Computed values

Within r²SCAN, hydrogen interstitial near the interface between monoclinic HfO$_{2}$(001) and amorphous SiO$_{2}$ (0.9 Å into the amorphous SiO2 from interface 1, bonded to 1 O at charge +1, bonded to 1 Si at charge -1) (remark: one site in one model; one charge is only metastable; the H stays a proton, with its electrons on the stack's own atoms; the same calculation in HSE06 missed its lab check) is found to have a transition level above valence band of monoclinic HfO2 (+1/0) of 4.97 eV.